{"compound": "cadmium selenite (CdSeO3)", "space_group": "Pnma", "method": "SevenNet-0 (machine-learned potential)", "formation energy per atom [eV per atom]": -1.03, "measured": "CdSeO3 (phase not stated): formation enthalpy -1.213 eV/atom (single crystal, 298.15 K, mean for alpha and beta polymorphs, solution calorimetry)"}